Calculated properties

crystal  symmetry  system  functional  remark  result  expt.
SrAgO2  No. 12  gold at the silver position (10-fold site), 1 in every 6 substituted  optB88-vdW  doubtful: it includes the strain energy of another functional's geometry  energy of substitution 0.1 eV  -
α-titanium aluminum carbide 312  -  tin at the titanium position (3-fold site), 1 in every 24 substituted  HSE06  -  energy of substitution 4.3 eV  -
ScAl2Si2  No. 164  (10-11) facet, 9.3 Å slab  rev-vdW-DF2  -  density of electronic states g(E) within roughly 0.2 eV on either side of the Fermi level 0.382 states/eV per atom  -
HfZrTa2Se8  C2/m  sheet, 1 layer  BEEF-vdW  doubtful: it includes the strain energy of another functional's geometry  enthalpy of formation -1.0 eV atom⁻¹  -
SrMg2P2O8  No. 147  -  SevenNet-0 (machine-learned potential)  -  volume per atom 15 Å3/atom  -
Mg5La4Y  No. 123  -  r²SCAN+SOC  -  density of electronic states g(E) within roughly 0.2 eV on either side of the Fermi level 1.085 states/eV per atom  -
Ta3Ag2  -  (110) film, about 7 Å thick, with Cd for the outermost Ag  PBEsol  -  nearest-neighbor distance averaged over all atoms 2.740 angstrom; thickness d from the bottommost to the topmost atom 5.376 angstrom; distance from a substituted site to the nearest host atom in the film 2.932 angstrom  -
Ti4Hf2Ir4Co2AlGa3  No. 42  -  HSE06  doubtful: it relaxed to a cell whose proportions differ from the given one's by over 8%  calculated bandgap 0.0 eV  -
Pb6Se5  No. 12  -  MACE-MPA-0 (machine-learned potential)  -  enthalpy of formation -0.4 eV atom⁻¹  -
SrTiPt2Al  No. 119  neutral aluminum-site vacancy, 25 atoms per supercell  v2-sregTM  -  density of electronic states g(E) within roughly 0.4 eV on either side of the Fermi level 0.883 states/eV per atom  -
digallium pentatelluride (Ga2Te5)  No. 12  free-standing 2D crystal, 1 layer thick  HSE06+D3  -  ionization potential (IP) 5.3 eV  -
Pd2SnSe3  No. 164  (0001) facet, 10.0 Å slab  r²SCAN  -  vacuum work function 4.8 eV  -
Ba2ZnAgPb2  No. 12  -  GAM  -  density of electronic states g(E) within roughly 0.4 eV on either side of the Fermi level 0.711 states/eV per atom  -
GaAl3P3Sb  R3m  -  MACE-MPA-0 (machine-learned potential)  -  isotropic shear modulus μ (Hill approximation) 40.25 GPa; Young's modulus E in the Hill approximation 103.7 GPa; second-order elastic constant C11 142.1 GPa; second-order elastic constant C12 54.04 GPa; second-order elastic constant C13 47.53 GPa; second-order elastic constant C33 154.5 GPa  -
FePt2Zn  No. 123  (110) facet, 7.8 Å slab  r²SCAN  doubtful  electron spin polarization in an energy window around EF -62.94 %  -
gamma-silver sulfide iodide  -  -  AM05  -  calculated maximum bandgap in the neighbourhood of the Fermi energy 0.520 eV; calculated occupied-unoccupied gap 0.520 eV  Ag3SI (β, Pm-3m): optical gap = 1.11 eV (298 K, annealed, photoacoustic spectroscopy)
MgSc2Pd3  No. 123  -  r²SCAN  -  unit-cell parameter a 3.306 angstrom; cell length c 9.447 angstrom; theoretical density 6.971 g cm⁻³; nearest-neighbor distance averaged over all atoms 2.811 angstrom; closest atom–atom distance 2.799 angstrom  -
SrAl2TiO6  No. 15  (010) facet, 11.0 Å slab  HSE06  -  EA 3.4 eV  -
Ba2Mg3Si4  No. 2  arsenic at the silicon position (site 2 of 4), 1 in every 16 substituted  HSE06  -  density of electronic states g(E) within roughly 0.4 eV on either side of the Fermi level 0.191 states/eV per atom  -
Bi3SbTe6  No. 11  (010) facet, 8.6 Å slab  PBEsol  -  nearest-neighbor distance averaged over all atoms 2.895 angstrom; film thickness (nucleus to nucleus) 7.076 angstrom; closest atom–atom distance 2.815 angstrom  -
Ga8Te3SeS4  No. 1  neutral selenium self-interstitial, 32 atoms per supercell  LDA  -  calculated maximum bandgap in the neighbourhood of the Fermi energy 0.439 eV; calculated occupied-unoccupied gap 0.439 eV  -
Ni3CuAl2  No. 123  (110) facet, 4.1 Å slab  PBEsol  -  calculated bandgap 0.0 eV  -
germanium monosulfide (GeS)  -  nitrogen at the sulfur position in a sheet, with 11.1% nitrogen  SCAN  doubtful: a missing or small moment may come from starting with too little spin, or none  vacuum work function 6.1 eV  -
ilmenite nickel titanate  No. 148  -  HSE06  not the ground state  calculated maximum bandgap in the neighbourhood of the Fermi energy 3.938 eV; calculated occupied-unoccupied gap 3.938 eV; maximum spin magnetic moment on a single atom 1.713 μB  ordered moment = 2.2 μB (trigonal, for Ni, 4.2 K)
Au3Cu13  No. 38  neutral gold-site vacancy (next to 1 Au and 11 Cu), Au-rich environment, 32 atoms per supercell  r²SCAN+D3(BJ)  -  formation energy E_f 1.6 eV  -
CdZn3Te4  No. 160  gallium at the cadmium position, 1 in every 4 substituted  r²SCAN  -  energy of substitution 1.2 eV  -
Sn3ZnO4  No. 38  -  HSE06+D3(BJ)  -  calculated maximum bandgap in the neighbourhood of the Fermi energy 1.293 eV; calculated occupied-unoccupied gap 1.293 eV  -
HfPt6Cu  No. 123  -  r²SCAN+SOC  -  density of electronic states g(E) within roughly 0.4 eV on either side of the Fermi level 0.750 states/eV per atom  -
Y2Cu6Al  No. 164  (11-20) facet, 10.7 Å slab  r²SCAN  -  density of electronic states g(E) within roughly 0.2 eV on either side of the Fermi level 0.554 states/eV per atom  -
half-Heusler NbIrGe  No. 216  -  HSE06  -  calculated maximum bandgap in the neighbourhood of the Fermi energy 1.302 eV; calculated occupied-unoccupied gap 1.302 eV  -
CsHg2GaSe4  No. 23  -  MS0  -  average electron effective mass 0.29 mₑ  -
SrAg2SbAs  No. 129  (100) facet, 9.2 Å slab  r²SCAN  -  specific surface energy 0.6 J m-2  -